DFT results

[ωB97M-V/SMD//B3LYP-D4] B–O hydrolysis (cluster: B(OH)₂-OB(OH)₂, model for: B₂O₃, reagent and solvent: water), extra explicit H2O: 3, medium: pure water, mechanism: associative (remark: this method missed its lab check): electronic energy of the reactant complex relative to the isolated reactants = -33.7 kJ/mol, ΔE_elec of TS1 (B-O formation) vs. separated reactants = -12.4 kJ/mol, electronic energy of the first intermediate (adduct) relative to the separated reactants = -21.8 kJ/mol, electronic energy ΔE of the second TS (transfer of H) measured from the separated reactants = -7.8 kJ/mol, electronic energy of the addition intermediate Int2 relative to the separated-reactant asymptote = -8.0 kJ/mol, TS3 electronic energy (H transfer, vs. free reactants) = 2.7 kJ/mol
[HSE06-D3(BJ)//r2SCAN+rVV10 with a ωB97M-V cluster correction] otherwise H-covered Si(001)-2×1, reaction H* + Cl* → HCl(g) (recombinative desorption) at the two atoms of one dimer (Si-H and Ge-Cl), 2.36 nm² cell (remark: not checked against measurements): reaction energy ΔEr to the isolated products = 2.55 eV, ΔEr to the adsorbed product state, prior to desorption = 2.50 eV, desorption energy of the gaseous product = 0.05 eV
[scalar-relativistic LDA] an isolated pair of neutral Fe and Rb atoms, lowest electronic state found, head-on collision, by centre-of-mass energy (remark: not checked against measurements): distance of closest approach r0 at E = 1000 eV = 0.576 Å, distance of closest approach r0 at E = 3000 eV = 0.3993 Å
[DFT-HSE06] orthorhombic Hf0.5Zr0.5O2(100) on amorphous SiO2, O atom (bonded to 1 Si at 1.67 Å, 1 Zr at 2.03 Å and 1 Hf at 2.32 Å; 2.0 Å from the defect's centre; 0.1 Å into the amorphous SiO2 from the interface) at an O vacancy (charge 0; 0.3 Å into the orthorhombic Hf0.5Zr0.5O2 from the interface) in a stack (remark: one small model of the interface; the alloy is an ordered stand-in): IAO atomic charge of oxygen in the electronic ground state = -0.83 e
[r2SCAN on r2SCAN+rVV10 geometries] TiN(111) slab capped by a complete O plane in place of the next N plane, with one O–H bond per three capping O atoms, surface Ti atom (bonded to 3 O, and to 2 F of the adsorbate; 1.0 Å above the adsorbate-free surface's top heavy atom) beside reacted SF6 (split into F4S (with no bond to the surface) and 2 × F (on Ti)), surface coverage 1.08 nm⁻² (remark: an idealized termination; other products may be lower): Ti Bader charge (ground state) = 2.31 e, QTAIM charge of Ti in the presence of the core hole, including the hole's charge = 1.96 e
[r2SCAN + T-matrix and Boltzmann transport] 4H-SiC in P63mc, Zn on C's site, 4H polytype, hexagonal (h) C site, neutral, 2 unpaired electrons, 1e20 defects/cm³ (remark: this method missed its lab check; leaves out scattering by the defect's spin or reorientation; may not be converged in the phonon mesh): κL (⊥ c, 300 K) = 132 W/(m K), phonon thermal conductivity parallel to the c-axis at T = 300 K = 120 W/(m K)
[DFT-HSE06] zincite (ZnO), V_Zn, charge -1, spin 1/2, about Cs symmetry, nucleus: Zn with 4 O at 1.96 to 1.98 Å, 4.82 Å from the atom with the most spin, mean of 2 alike: Voronoi spin population of the atom = 0.001 electrons, l = 1 component of the spin population in the atom's PAW sphere = 0.001 electrons, atomic d spin population ρd (PAW sphere) = 0.001 electrons
[HSE06 on r2SCAN geometries] amorphous phase of In-Ga-Zn-O with 2:1:1 cation stoichiometry, In atom (bonded to 5 O at 2.05 to 2.27 Å), defect-free quenched configuration #1 (remark: such values missed their lab check, which had only other elements; a learned potential made the glass): ¹¹⁵In quadrupolar coupling constant C_Q = -291 MHz
[DFT-r2SCAN] amorphous InGaZnO4, O atom (bonded to 2 Ga and 1 Zn; 3.65 Å from the defect) at interstitial H (charge +1; as a hydroxyl; nearest metals Zn at 2.3 Å, Ga at 2.5 Å, Zn at 2.6 Å, Ga at 2.7 Å and Zn at 3.4 Å) (remark: not checked against measurements; a learned potential made the glass; without the cell's charged background, about 0.2 eV higher per unit of positive charge; with the core hole its sign may differ): O 1s binding energy shift in the initial-state approximation, relative to the O mean in the pristine film = 0.16 eV, initial-state chemical shift of the O 1s XPS binding energy from the same atom's defect-free value = 0.08 eV
[r2SCAN+rVV10//rev-vdW-DF2] TaCp2 adsorbed on Si-terminated TaSi2(10-12) (remark: the same calculation in rev-vdW-DF2 missed its lab check): formation energy relative to Ta(s), CH₄(g) and H₂(g) = 11.11 eV
[r2SCAN on HSE06 geometries] alpha-Al2O3 in R-3c, Mg on Al's site next to a vacancy of Al, charge -1, spin 1/2, about C1 symmetry, nucleus: O with 3 Al at 1.82 to 1.94 Å and 1 Mg at 1.94 Å, 2.69 Å from the atom with the most spin (remark: the ground state is unsure): CQ(¹⁷O) = 2.15 MHz, Voronoi spin population of the atom = 0.022 electrons
[transition-state theory on r2SCAN+rVV10] Ru(0001) with 1.0 Cl/nm² on the terrace, etch step *Ru + *Cl → RuCl(g) (the Ru is an adatom, and takes Cl from the terrace), surface area of 1.01 nm² per cell (remark: not checked against measurements; a structure isn't fully relaxed; the products lie above the transition state): decimal logarithm of the rate constant for surmounting the barrier (s⁻¹) at T = 25 °C = 5.1, decimal logarithm of the rate constant for surmounting the barrier (s⁻¹) at T = 250 °C = 8.6, decimal logarithm of the rate constant for surmounting the barrier (s⁻¹) at T = 600 °C = 10.4
[DFT-PBEsol] Lu adatom on Al-terminated L12 Al3Lu(110), most stable bulk-truncated termination (remark: the same calculation in r2SCAN missed its lab check on pure metals' adatoms; its lowest form is Lu on Al's site plus Al adatom; a lower path may exist; this ideal face wouldn't be stable in equilibrium): activation energy for migration along [001] = 0.94 eV, activation energy for diffusion along [001] (formation + migration), stoichiometric crystal at 300 °C = 1.79 eV, transition-state energy relative to the unreconstructed defect for migration along [001] = 0.91 eV
[transition-state theory on CCSD(T)//PBE0-D3(BJ)] gas-phase reaction GeH3F → GeH2 + HF (remark: not checked against measurements): log10 of the first-order rate coefficient at the high-pressure limit, in s⁻¹, at 200 °C = -14.8, log10 of the first-order rate coefficient at the high-pressure limit, in s⁻¹, at 300 °C = -9.7, log10 of the first-order rate coefficient at the high-pressure limit, in s⁻¹, at 400 °C = -6.2
[r2SCAN+rVV10] polar Pca2₁ ZrO₂ containing Al on 12.5% of cation sites together with compensating O-site vacancies on 3.12% of O sites, σ = 0, Zr₂₈Al₄O₆₂ SQS (one configuration), lowest path found for P reversal of 32 f.u., no constraint on the path (remark: not checked against measurements; the polar phase is strongly distorted): ferroelectric switching barrier = 91.0 meV per formula unit
[HSE06 on r2SCAN+rVV10 geometries] Pca2₁ ZrO₂ with 3.12% Te on the cation sites, zero external stress, one special quasi-random Zr₃₁TeO₆₄ cell, domain-wall-free switching with interchange of the spacer and polar layers (remark: not checked against measurements; the band's highest image may be no saddle; may be too low, as this method's own top may lie elsewhere; another path to the same state is lower): ferroelectric switching barrier = 50.1 meV per formula unit
[DFT-HSE06] Si-I, Clᵢ–S_Si complex, charge 0, spin 1/2, about Cs symmetry, nucleus: Si with 3 Si at 2.30 to 2.31 Å, with the most spin (remark: the isotropic part lacks core polarization): eigenvalue of A(²⁹Si) closest to zero = -38.4 MHz, ²⁹Si hyperfine parameter A2 (principal values ordered by magnitude) = -39.0 MHz, ²⁹Si principal hyperfine coupling constant of largest magnitude = -194 MHz
[r2SCAN + defect scattering theory] Al in Fm3̄m, no. 225, Zn_Al: specific residual resistivity (dilute limit) = 0.269 μΩ cm per at.%
[ωB97M-V/SMD//B3LYP-D4] the aqueous oxidation of the In-As bond of InCl2(H2O)-AsH2 (a cluster model of InAs) by Br2, 3 further explicit waters, etchant at 1 mol/L, one-step oxidation (remark: this method missed its lab check; no saddle was found, so a constrained structure stands in for it; in ωB97M-V/SMD it lies below a neighboring minimum, so is no barrier from that side; includes the metal's uptake of water; the metal may hold too few waters): ΔG‡ relative to separated reactants (In-Br and As-Br forming, In-As and Br-Br breaking, 25 °C) = 14.9 kJ/mol
[optB88-vdW//r2SCAN+rVV10] bare (110) face of molybdenum, reaction [C6H5N]H* + InMe3 → [C6H5N]InMe2* + CH4 (InMe3 = trimethylindium) at a full inhibitor layer of aniline (bound by aniline → C6H6N* + ½ H2; 2.6 per nm²), A = 1.54 nm² per cell (remark: not checked against measurements): transition-state energy relative to the separated reactants = 0.67 eV, ΔE, separated reactants → adsorbed products = -1.02 eV, reaction energy to the fully separated products, referenced to the separated reactants = -0.80 eV
[rev-vdW-DF2] the reaction CH3OH* → CH2OH* + H* on Ir(211): dTS(C-H), breaking bond = 1.39 Å, ν‡ (magnitude of the imaginary frequency, fixed slab) = 735 cm⁻¹, total net Bader charge of the adsorbed species in the TS geometry = 0.08 e, zero-point energy contribution to the forward activation barrier = -0.14 eV
[DFT-r2SCAN] O vacancy with added H near the amorphous SiO₂/amorphous InGaZnO₄ interface (model 2), z = 5.7 Å into amorphous SiO₂, with z = 0 at interface 2 (remark: one site in one model; not checked against measurements): energy required to remove the H atom to a free neutral atom at fixed defect charge +1 = 4.20 eV, energy required to remove the H atom to a free neutral atom at fixed defect charge 0 = 2.97 eV, binding energy with respect to atomic H (positive = exothermic binding) at EF = EC of amorphous InGaZnO₄ = 3.90 eV
[ωB97M-V with measured sublimation enthalpies and rev-vdW-DF2's formation energy of the solid] reaction Ti(CH3)Cl3(g) + 9/2 [Al(CH3)2Cl]2(g) → Al3Ti(s) + 6 Al(CH3)Cl2(g) + 13 CH3(g) (remark: this method missed its lab check): heat of reaction at 298 K (ΔH) = 27.47 eV
[B2GP-PLYP-D3(BJ)//ωB97X-D3(BJ)] gas-phase dissociative attachment (e + Nb(SH)₂ → SH + Nb(SH)⁻) (remark: not checked against measurements; a ground state's spin is unsure; spin-contaminated): thermodynamic energy threshold E_thr at 0 K = 2.94 eV
[r2SCAN+rVV10] wurtzite-structure AlN with 50% of its cation sites occupied by Sc, Al₂₄Sc₂₄N₄₈ SQS (one configuration), (0001) film strained biaxially by -2%, homogeneous +P to -P or reverse switching through the layered hexagonal structure: spontaneous polarization Ps (half the switched charge along c) = 101.8 μC/cm2, average displacement of the anions with respect to the cations = 0.999 Å, average dynamical charge per anion along the switching path = -3.04 e
[RPBE] lone copper adatom at a B step on Cu(111) whose edge has manganese in every second site (remark: the same calculation in r2SCAN+rVV10 missed its lab check on barriers; the added element's arrangement is assumed): energy barrier for adatom hops across the upper terrace = 0.084 eV, ledge diffusion barrier, hopping at the foot of the step = 0.422 eV, Ea for step descent by hopping (initial state at the upper step edge) = 0.423 eV, ESB for a descending hop (descent transition state relative to terrace transition state) = 0.243 eV, activation energy for step descent via the exchange mechanism, starting at the upper edge = 0.101 eV, excess energy of the exchange-descent transition state over the terrace-diffusion transition state = -0.079 eV
[PBE0-D3(BJ)] the gas-phase reaction Se(OMe)2 → SeH(OMe) + HCHO: magnitude of the imaginary vibrational frequency at the first-order saddle point = 461 cm⁻¹, dTS(C-H), breaking bond = 1.315 Å, dTS(Se-O), breaking bond = 2.204 Å, transition-state Se-H bond length (bond being formed) = 1.775 Å
[DFT-r2SCAN] rutile GeO₂, V_O, lowest formation energy configuration for each q (remark: not checked against measurements): lowest principal elastic dipole moment at charge 0 (positive sign: defect expands the lattice) = -4.5 eV, middle principal value of the elastic dipole tensor Pij at q = 0 (positive = expands the crystal) = 4.4 eV, largest principal value of the elastic dipole tensor in charge state 0 (positive for lattice expansion) = 5.0 eV
[ωB97M-V//r2SCAN+rVV10 with a CCSD(T) cluster correction] β-Si3N4(0001) with 6.0 NH2 and 6.0 NH per nm², reaction N-GaMe2* + NH3 → N-GaMe(NH2)* + CH4 (co-reactant's ligand exchange; following N-H* + GaMe3 → N-GaMe2* + CH4; the grafted Ga is bonded to one N and one NH2 of the surface), 1.50 nm² cell (remark: not checked against measurements): binding energy before reaction (negative if bound) = -0.43 eV, reaction energy with both reactants and products at infinite separation = -0.58 eV, E_rxn with the gaseous product still adsorbed, relative to the separated reactants = -0.75 eV, desorption energy of the gaseous product = 0.17 eV
[DFT (LDA)] antipolar orthorhombic Pbca Hf₀.₅Zr₀.₅O₂ with a barium cation fraction of 9.38% and a compensating oxygen-vacancy concentration of 4.69% of O sites, zero external stress, random alloy modelled by one Zr₁₅Hf₁₄Ba₃O₆₁ SQS (remark: not checked against measurements; a more distorted form of the stress-free polar phase is lower): energy relative to the polar orthorhombic Pca2_1 phase = -13.1 meV per formula unit
[HSE06 + Boltzmann transport with a constant mean free path] Zr₂InN in P6₃/mmc, no. 194, r2SCAN-relaxed structure (remark: the same calculation in r2SCAN missed its lab check): low-field Hall coefficient R0 for H ∥ a at T = 295 K = -2.95 ×10⁻¹⁰ m³/C, weak-field ordinary Hall constant at 295 K for a c-axis field (positive if hole-like) = -5.47 ×10⁻¹⁰ m³/C, 295 K ordinary Hall coeff. (low field, avg. over directions, − for electrons, + for holes) = -3.79 ×10⁻¹⁰ m³/C
[rev-vdW-DF2//r2SCAN+rVV10] initially clean monoclinic HfO₂(1̄11) with 3.1 × 10¹⁴ O atoms per cm² replaced, each by 2 Cl atoms, reaction O(surface) + 2 HCl(g) → 2 Cl(surface) + H2O(g), surface area of 1.31 nm² per cell (remark: not checked against measurements): average reaction energy from zero to this coverage = -1.53 eV, ΔEr averaged over the coverage interval starting at 1.5 nm⁻² and ending at this coverage = -1.06 eV